First-principles data

HSE06 gives HgTe<sub>3</sub>Zn<sub>2</sub> (Cc, no. 9) a theoretical band gap of 1.32 eV.
HSE06 predicts that a sheet of CrClBr2 (C2/m) (2 layers) has a maximum site-projected spin moment of 2.822 μ_B.